First-principles data

Task: estimate the r2SCAN result for rhombohedral B1 Se2 Ta2 in R$\bar{3}$m (remark: doubtful: it includes the strain energy of another functional's geometry).
Answer: enthalpy of formation -0.90 eV atom⁻¹